HfZrO4 [Pc], La on Hf's site next to interstitial H, polar orthorhombic phase, Hf and Zr in alternate (001) planes, charge -1, spin 1/2, about C1 symmetry, nucleus: Zr with 7 O at 2.03 to 2.30 Å, 3.53 Å from the atom with the most spin / PBEsol on HSE06 geometries (remark: hardly checked against measurements for such a metal; this charge is never the stable one; the orbital term is left out, and may be large; the isotropic part lacks core polarization) / ⁹¹Zr dipolar hyperfine term T (A∥ = a_iso + 2T): -0.75 MHz
initially bare Cu2O(111), after adsorbing 4.8 HBr per nm², reaction HBr(g) → HBr(surface, split or whole), 1.24 nm² cell / rev-vdW-DF2//r2SCAN+rVV10 (remark: not checked against measurements; a rebuilt layer, which a real surface needn't reach) / average reaction energy from zero to this coverage: -1.82 eV / mean ΔE_rxn from 2.4 nm⁻² up to this coverage: -1.53 eV